interstitial H in amorphous In-Si oxide (In:Si = 14:1), charge -1, as a hydroxyl whose O is bonded to In at 2.23 Å, In at 2.29 Å, In at 2.32 Å, with the next O 1.92 Å from H; r2SCAN meta-GGA (remark: a learned potential made the glass; this method's wavenumbers just missed their lab check); O-H stretching mode frequency (harmonic): 3507 cm^-1; d_O-H: 0.977 Å; Bader charge of H: 0.56 e
interstitial H in amorphous In-W-O with an In/W atomic ratio of 14/1, +1 charge, hydroxyl H on an O linked to In at 2.22, 2.24, 2.26 Å, next O at 2.04 Å from H; r2SCAN meta-GGA (remark: a learned potential made the glass; this method's wavenumbers just missed their lab check); O-H stretching mode frequency (harmonic): 3587 cm^-1; d_O-H: 0.973 Å; Bader charge of H: 0.58 e